First-principles data

Task: estimate the rVV10 result for C$_{6}$H$_{6}$Cl$_{6}$FeO$_{9}$Ru$_{2}$ (P$\bar{1}$) (0.5 GPa).
Answer: magnetic moment 0.13 μB/atom

Task: estimate the DFT-r2SCAN result for Ca2 O6 Ru1 Y1 (C2/m) (remark: not the ground state).
Answer: magnetic moment 0.30 μB/atom